V13Al3 in Amm2 / DFT-r2SCAN / ωp: 2.75 eV / square root of the mean-square Fermi velocity: 2.06 ×10⁵ m/s / resistivity–mean free path product (ρλ): 14.3 ×10⁻¹⁶ Ω m² / minimum plasma frequency: 2.21 eV / ħω_p (max): 3.43 eV / ρλ product along the best axis: 9.68 ×10⁻¹⁶ Ω m²
CaZr4S8 in R-3m / DFT-r2SCAN / ωp: 2.87 eV / square root of the mean-square Fermi velocity: 4.51 ×10⁵ m/s / resistivity–mean free path product (ρλ): 27.7 ×10⁻¹⁶ Ω m² / minimum plasma frequency: 1.31 eV / ħω_p (max): 3.39 eV / ρλ product along the best axis: 20.1 ×10⁻¹⁶ Ω m²
CaPd2GeSi in P4/nmm / DFT-r2SCAN / ωp: 5.38 eV / square root of the mean-square Fermi velocity: 6.81 ×10⁵ m/s / resistivity–mean free path product (ρλ): 11.9 ×10⁻¹⁶ Ω m² / minimum plasma frequency: 3.64 eV / ħω_p (max): 6.06 eV / ρλ product along the best axis: 9.08 ×10⁻¹⁶ Ω m²
CaFe2Si3 in Cmcm / DFT-r2SCAN / ωp: 2.09 eV / square root of the mean-square Fermi velocity: 3.25 ×10⁵ m/s / resistivity–mean free path product (ρλ): 38.5 ×10⁻¹⁶ Ω m² / minimum plasma frequency: 1.92 eV / ħω_p (max): 2.33 eV / ρλ product along the best axis: 30.6 ×10⁻¹⁶ Ω m²
SrPdAuSi2 in I-4m2 / DFT-r2SCAN / ωp: 5.29 eV / square root of the mean-square Fermi velocity: 6.94 ×10⁵ m/s / resistivity–mean free path product (ρλ): 13.0 ×10⁻¹⁶ Ω m² / minimum plasma frequency: 5.07 eV / ħω_p (max): 5.70 eV / ρλ product along the best axis: 11.4 ×10⁻¹⁶ Ω m²
BaInSn in Imm2 / DFT-r2SCAN / ωp: 1.37 eV / square root of the mean-square Fermi velocity: 4.78 ×10⁵ m/s / resistivity–mean free path product (ρλ): 133 ×10⁻¹⁶ Ω m² / minimum plasma frequency: 1.14 eV / ħω_p (max): 1.56 eV / ρλ product along the best axis: 108 ×10⁻¹⁶ Ω m²
Ni2Rh2GeSi in Pmc2_1 / DFT-r2SCAN / ωp: 2.55 eV / square root of the mean-square Fermi velocity: 2.10 ×10⁵ m/s / resistivity–mean free path product (ρλ): 17.1 ×10⁻¹⁶ Ω m² / minimum plasma frequency: 2.20 eV / ħω_p (max): 2.89 eV / ρλ product along the best axis: 14.6 ×10⁻¹⁶ Ω m²
Ag5Au4Sn in P-1 / DFT-r2SCAN / ωp: 6.35 eV / square root of the mean-square Fermi velocity: 9.98 ×10⁵ m/s / resistivity–mean free path product (ρλ): 12.9 ×10⁻¹⁶ Ω m² / minimum plasma frequency: 5.79 eV / ħω_p (max): 6.77 eV / ρλ product along the best axis: 11.4 ×10⁻¹⁶ Ω m²
Ca2Co6P5 in I4/mmm / DFT-r2SCAN / ωp: 2.80 eV / square root of the mean-square Fermi velocity: 2.97 ×10⁵ m/s / resistivity–mean free path product (ρλ): 20.4 ×10⁻¹⁶ Ω m² / minimum plasma frequency: 1.87 eV / ħω_p (max): 3.16 eV / ρλ product along the best axis: 16.1 ×10⁻¹⁶ Ω m²
Sc2TiRh5Si2 in P4/mbm / DFT-r2SCAN / ωp: 4.06 eV / square root of the mean-square Fermi velocity: 4.75 ×10⁵ m/s / resistivity–mean free path product (ρλ): 15.4 ×10⁻¹⁶ Ω m² / minimum plasma frequency: 1.58 eV / ħω_p (max): 6.68 eV / ρλ product along the best axis: 6.02 ×10⁻¹⁶ Ω m²
Pd4Ag3Te in I4/mmm / DFT-r2SCAN / ωp: 4.33 eV / square root of the mean-square Fermi velocity: 5.49 ×10⁵ m/s / resistivity–mean free path product (ρλ): 15.6 ×10⁻¹⁶ Ω m² / minimum plasma frequency: 3.52 eV / ħω_p (max): 4.68 eV / ρλ product along the best axis: 13.8 ×10⁻¹⁶ Ω m²
Na4HgTl3 in P-4m2 / DFT-r2SCAN / ωp: 3.36 eV / square root of the mean-square Fermi velocity: 7.15 ×10⁵ m/s / resistivity–mean free path product (ρλ): 33.3 ×10⁻¹⁶ Ω m² / minimum plasma frequency: 2.87 eV / ħω_p (max): 3.58 eV / ρλ product along the best axis: 29.1 ×10⁻¹⁶ Ω m²
SbAs2P in Pm / r²SCAN+rVV10 / ωp: 1.45 eV / square root of the mean-square Fermi velocity: 4.52 ×10⁵ m/s / resistivity–mean free path product (ρλ): 112 ×10⁻¹⁶ Ω m² / minimum plasma frequency: 0.96 eV / ħω_p (max): 1.79 eV / ρλ product along the best axis: 78.7 ×10⁻¹⁶ Ω m²
Ti2Te3 in C2/m / DFT-r2SCAN / ωp: 1.34 eV / square root of the mean-square Fermi velocity: 1.87 ×10⁵ m/s / resistivity–mean free path product (ρλ): 56.6 ×10⁻¹⁶ Ω m² / minimum plasma frequency: 0.85 eV / ħω_p (max): 1.80 eV / ρλ product along the best axis: 34.9 ×10⁻¹⁶ Ω m²
Sr2PdZn5 in Cmcm / DFT-r2SCAN / ωp: 3.55 eV / square root of the mean-square Fermi velocity: 4.58 ×10⁵ m/s / resistivity–mean free path product (ρλ): 20.2 ×10⁻¹⁶ Ω m² / minimum plasma frequency: 3.12 eV / ħω_p (max): 4.01 eV / ρλ product along the best axis: 16.8 ×10⁻¹⁶ Ω m²
AgSn2Sb2 in C2/m / r²SCAN+rVV10 / ωp: 4.79 eV / square root of the mean-square Fermi velocity: 8.64 ×10⁵ m/s / resistivity–mean free path product (ρλ): 19.6 ×10⁻¹⁶ Ω m² / minimum plasma frequency: 4.34 eV / ħω_p (max): 5.06 eV / ρλ product along the best axis: 18.3 ×10⁻¹⁶ Ω m²
Ca2Au4Zn3Sn in P-4m2 / DFT-r2SCAN / ωp: 4.87 eV / square root of the mean-square Fermi velocity: 6.82 ×10⁵ m/s / resistivity–mean free path product (ρλ): 15.6 ×10⁻¹⁶ Ω m² / minimum plasma frequency: 3.77 eV / ħω_p (max): 5.33 eV / ρλ product along the best axis: 12.8 ×10⁻¹⁶ Ω m²
Ga5Al in P2_1/m / DFT-r2SCAN / ωp: 9.00 eV / square root of the mean-square Fermi velocity: 13.4 ×10⁵ m/s / resistivity–mean free path product (ρλ): 8.61 ×10⁻¹⁶ Ω m² / minimum plasma frequency: 8.30 eV / ħω_p (max): 10.15 eV / ρλ product along the best axis: 7.07 ×10⁻¹⁶ Ω m²
Fe4Al3Ge in P4/mmm / DFT-r2SCAN / ωp: 3.88 eV / square root of the mean-square Fermi velocity: 3.36 ×10⁵ m/s / resistivity–mean free path product (ρλ): 11.8 ×10⁻¹⁶ Ω m² / minimum plasma frequency: 3.25 eV / ħω_p (max): 4.16 eV / ρλ product along the best axis: 10.0 ×10⁻¹⁶ Ω m²
Hf6Zn5Ga in Immm / DFT-r2SCAN / ωp: 3.19 eV / square root of the mean-square Fermi velocity: 4.03 ×10⁵ m/s / resistivity–mean free path product (ρλ): 20.9 ×10⁻¹⁶ Ω m² / minimum plasma frequency: 3.08 eV / ħω_p (max): 3.36 eV / ρλ product along the best axis: 19.0 ×10⁻¹⁶ Ω m²
Sc2CoNi3 in P6_3/mmc / DFT-r2SCAN / ωp: 2.33 eV / square root of the mean-square Fermi velocity: 2.21 ×10⁵ m/s / resistivity–mean free path product (ρλ): 21.3 ×10⁻¹⁶ Ω m² / minimum plasma frequency: 2.00 eV / ħω_p (max): 2.48 eV / ρλ product along the best axis: 19.4 ×10⁻¹⁶ Ω m²
Pd5TeSe8 in Cm / DFT-r2SCAN / ωp: 2.03 eV / square root of the mean-square Fermi velocity: 2.77 ×10⁵ m/s / resistivity–mean free path product (ρλ): 35.4 ×10⁻¹⁶ Ω m² / minimum plasma frequency: 1.40 eV / ħω_p (max): 2.70 eV / ρλ product along the best axis: 21.4 ×10⁻¹⁶ Ω m²
CrHf2S4 in C2/m / DFT-r2SCAN / ωp: 2.62 eV / square root of the mean-square Fermi velocity: 4.09 ×10⁵ m/s / resistivity–mean free path product (ρλ): 31.8 ×10⁻¹⁶ Ω m² / minimum plasma frequency: 1.51 eV / ħω_p (max): 3.12 eV / ρλ product along the best axis: 24.6 ×10⁻¹⁶ Ω m²
CuCo3Sn2S8 in Imm2 / DFT-r2SCAN / ωp: 0.66 eV / square root of the mean-square Fermi velocity: 1.60 ×10⁵ m/s / resistivity–mean free path product (ρλ): 206 ×10⁻¹⁶ Ω m² / minimum plasma frequency: 0.33 eV / ħω_p (max): 0.89 eV / ρλ product along the best axis: 119 ×10⁻¹⁶ Ω m²